Formula & Space group & Method & Remark & Result \\
\hline
TaSi$_{2}$C$_{3}$ & P3m1 & PET-MAD-S 1.6 (machine-learned potential) & - & elastic constant C44 94.19 GPa; Poisson's ratio (Hill average) 0.246; longitudinal speed of sound in a polycrystal 7.620 km/s; transverse speed of sound in a polycrystal 4.423 km/s; elastic Debye temperature 645.6 K \\
Li$_{2}$ZnSnS$_{4}$ & I$\bar{4}$2m & optB88-vdW & doubtful: it includes the strain energy of another functional's geometry & formation energy -1.06 eV/atom \\